Calculated properties

HISS run on YCu5As (space group P4/mmm) finished: calculated band-gap energy = 0.00 eV
r²SCAN run on NaBiF6 (space group P312) finished: calculated band-gap energy = 3.84 eV
SCAN run on GaAlB2Sb4 (space group Pmm2), +3% biaxial strain in the (001) plane, other dimensions held finished: calculated band-gap energy = 0.00 eV
vdW-DF-cx run on Ti4Ru (space group I4/m) finished: calculated band-gap energy = 0.00 eV